AuSe2 (Pnnm) was studied in GGA-PBE, where its volume equals 27.2 Å³ per atom.